DFT-LDA gives SrCu2As2 (P-3m1) a density of states N(E) averaged over approximately EF ± 0.4 eV of 0.601 states/eV per atom.
SevenNet-0 (machine-learned potential) gives InAl5SbAs4P (No. 8) a Hill-averaged shear modulus GH of 26.53 GPa, a VRH-averaged elastic modulus E of 69.75 GPa, a frequency of the highest optical mode at Γ in the computed cell of 350.3 1/cm, a mixing energy relative to In6SbAs4P and Al6SbAs4P in the Cm structure of 2.265 meV/atom, a ν_VRH of 0.315 and a Vickers hardness (empirical model) of 4.006 GPa.